{"formula": "clean Cu(100) surface", "case": "reaction [C6H6N]* + Ru(EtCp)2 → EtCp* + [C6H6N]Ru(EtCp) (Ru(EtCp)2 = bis(ethylcyclopentadienyl)ruthenium) at a full inhibitor layer of aniline (bound by aniline → C6H6N* + ½ H2; 3.9 per nm²), 1.01 nm² cell, gas at 10 Pa", "xc": "transition-state theory on optB88-vdW//r2SCAN+rVV10", "remark": "not checked against measurements; a higher saddle may lie on the way; a surface atom is drawn up, over an unknown barrier; an inhibitor lifts off the surface, over an unknown barrier; crowded by its periodic images; from a constrained structure, not a true saddle; the true top may be higher; with estimated vibrations", "lg(r_net / s⁻¹) per site, competing pathways excluded, T = 150 °C": -34.4, "lg(r_net / s⁻¹) per site, competing pathways excluded, T = 250 °C": -28.0, "lg(r_net / s⁻¹) per site, competing pathways excluded, T = 350 °C": -23.6}
{"formula": "a-TiO₂ with an OH site density of 4.1 sites/nm²", "case": "reaction O-H* + TiCl4 → O-TiCl3* + HCl at a full inhibitor layer of acetylacetone (enol) (bound by Hacac + OH* → C5H7O2* + H2O; 2.0 per nm²), less one molecule per cell,, 1.46 nm² cell, gas at 10 Pa", "xc": "transition-state theory on r2SCAN+rVV10", "remark": "not checked against measurements; one patch of a glass that a learned potential made; with estimated vibrations", "lg(r_net / s⁻¹) per site, competing pathways excluded, T = 150 °C": 4.1, "lg(r_net / s⁻¹) per site, competing pathways excluded, T = 250 °C": 3.6, "lg(r_net / s⁻¹) per site, competing pathways excluded, T = 350 °C": 3.0}
{"formula": "amorphous HfO2 with 6.7 OH per nm²", "case": "reaction O-H* + MoO2Cl2 → O-MoO2Cl* + HCl at a full inhibitor layer of bis(dimethylamino)dimethylsilane (bound by SiMe2(NMe2)2 + H* → SiC4H12N* + C2H7N; 1.7 per nm²), less one molecule per cell,, 1.19 nm² cell, gas at 10 Pa", "xc": "transition-state theory on HSE06-D3(BJ)//r2SCAN+rVV10", "remark": "not checked against measurements; a lower path may exist; from a constrained structure, not a true saddle; includes a rearrangement of the surface; one patch of a glass that a learned potential made; the top may be a constrained point on the way into the layer; with estimated vibrations", "lg(r_net / s⁻¹) per site, competing pathways excluded, T = 250 °C": 4.2, "lg(r_net / s⁻¹) per site, competing pathways excluded, T = 400 °C": 4.1, "lg(r_net / s⁻¹) per site, competing pathways excluded, T = 550 °C": 3.8}
{"formula": "bare Ru(0001)", "case": "reaction TiBr4 → TiBr4* (between the inhibitors) at a full inhibitor layer of butanethiol (bound by BuSH → C4H9S* + ½ H2; 5.7 per nm²), less one molecule per cell,, 1.57 nm² cell, gas at 10 Pa", "xc": "transition-state theory on rev-vdW-DF2//r2SCAN+rVV10", "remark": "not checked against measurements; from a constrained structure, not a true saddle; the adsorbed precursor is ionized, so this holds only at about one per cell; the inhibitors move aside, over an unknown barrier; the product can fall back, so it assumes a further step that takes 1 s; the top may be a constrained point on the way into the layer; with estimated vibrations", "lg(r_net / s⁻¹) per site, competing pathways excluded, T = 250 °C": -7.1, "lg(r_net / s⁻¹) per site, competing pathways excluded, T = 400 °C": -5.7, "lg(r_net / s⁻¹) per site, competing pathways excluded, T = 550 °C": -5.6}
{"formula": "TiN (100), bare", "case": "reaction Si2Cl6 → Si(SiCl3)Cl2* + Cl* at a full inhibitor layer of aniline (bound by aniline → C6H6N* + ½ H2; 4.5 per nm²), less one molecule per cell,, 1.78 nm² cell, gas at 10 Pa", "xc": "transition-state theory on rev-vdW-DF2//r2SCAN+rVV10", "remark": "not checked against measurements; from a constrained structure, not a true saddle; the product can fall back, so it assumes a further step that takes 1 s; the top may be a constrained point on the way into the layer; with estimated vibrations", "lg(r_net / s⁻¹) per site, competing pathways excluded, T = 250 °C": -4.7, "lg(r_net / s⁻¹) per site, competing pathways excluded, T = 400 °C": -5.7, "lg(r_net / s⁻¹) per site, competing pathways excluded, T = 550 °C": -7.2}
{"formula": "clean W(110) surface", "case": "reaction [C6H5N]H* + AlEt3 → [C6H5N]AlEt2* + C2H6 (AlEt3 = triethylaluminium) at a full inhibitor layer of aniline (bound by aniline → C6H6N* + ½ H2; 2.7 per nm²), 1.48 nm² cell, gas at 10 Pa", "xc": "transition-state theory on rev-vdW-DF2//r2SCAN+rVV10", "remark": "not checked against measurements; with estimated vibrations", "lg(r_net / s⁻¹) per site, competing pathways excluded, T = 150 °C": -1.9, "lg(r_net / s⁻¹) per site, competing pathways excluded, T = 250 °C": -2.1, "lg(r_net / s⁻¹) per site, competing pathways excluded, T = 350 °C": -2.3}
{"formula": "α-cristobalite SiO2(101) with 4.9 single silanols per nm²", "case": "reaction O-H* + Hf(MeCp)2Me(OMe) → O-Hf(MeCp)2(OMe)* + CH4 (Hf(MeCp)2Me(OMe) = methoxo(methyl)bis(methylcyclopentadienyl)hafnium), 1.63 nm² cell, gas at 10 Pa", "xc": "transition-state theory on HSE06-D3(BJ)//r2SCAN+rVV10", "remark": "r2SCAN+rVV10 missed its lab check on sticking probabilities; an upper limit; with estimated vibrations", "lg(r_net / s⁻¹) per site, competing pathways excluded, T = 150 °C": -1.9, "lg(r_net / s⁻¹) per site, competing pathways excluded, T = 250 °C": -2.5, "lg(r_net / s⁻¹) per site, competing pathways excluded, T = 350 °C": -2.8, "lg(r_net / s⁻¹) per site, competing pathways excluded, T = 450 °C": -3.1}
{"formula": "O-MoO₂Br* product of O-H* + MoO₂Br₂ → O-MoO₂Br* + HBr on hydroxylated monoclinic ZrO₂(1̄11) with 4.5 bridging OH/nm²", "case": "reaction MoO2Br* + H2 → MoHOBr(OH)*, 1.33 nm² cell, gas at 10 Pa", "xc": "transition-state theory on HSE06-D3(BJ)//r2SCAN+rVV10", "remark": "not checked against measurements; the product can fall back, so it assumes a further step that takes 1 s; with estimated vibrations", "lg(r_net / s⁻¹) per site, competing pathways excluded, T = 150 °C": -15.7, "lg(r_net / s⁻¹) per site, competing pathways excluded, T = 250 °C": -14.1, "lg(r_net / s⁻¹) per site, competing pathways excluded, T = 350 °C": -13.7, "lg(r_net / s⁻¹) per site, competing pathways excluded, T = 450 °C": -13.4}
{"formula": "model of the native oxide film on cobalt, wurtzite CoO(0001) with bridging OH at a surface density of 5.7 nm⁻²", "case": "reaction [C6H6N]* + Ru(tmm)(CO)3 → [C6H6N]Ru(tmm)(CO)2* + CO (Ru(tmm)(CO)3 = tricarbonyl(trimethylenemethane)ruthenium) at a full inhibitor layer of aniline (bound by aniline + OH* → C6H6N* + H2O; 3.6 per nm²), less one molecule per cell,, 1.40 nm² cell, gas at 10 Pa", "xc": "transition-state theory on rev-vdW-DF2//r2SCAN+rVV10", "remark": "not checked against measurements; a higher saddle may lie on the way; from a constrained structure, not a true saddle; its electronic state is in doubt; other bonds change too; the constraint may raise the top; this method nearly closes the oxide's gap; with estimated vibrations", "lg(r_net / s⁻¹) per site, competing pathways excluded, T = 150 °C": -40.1, "lg(r_net / s⁻¹) per site, competing pathways excluded, T = 250 °C": -32.8, "lg(r_net / s⁻¹) per site, competing pathways excluded, T = 350 °C": -27.8}